First-principles data

- ordered W0.5Mo0.5O3 (#129): r²SCAN+U net spin moment 0.0 μB per atom
- NaLi2Zr3Se4S2 (Fddd): r2SCAN net spin moment 0.0 μB per atom
- Ga2GeAs2 (Imm2): r²SCAN+rVV10 net spin moment 0.0 μB per atom
- TiMgRb3Br9 (#182): r2SCAN net spin moment 0.0 μB per atom
- Au4Hf (#87): PBEsol net spin moment 0.0 μB per atom
- Ti (R-3m): r²SCAN+D4 net spin moment 0.0 μB per atom
- ordered MgSe0.5S0.5 (#115): r²SCAN+rVV10 net spin moment 0.0 μB per atom
- WSc2MgN4 (#194): r2SCAN net spin moment 0.0 μB per atom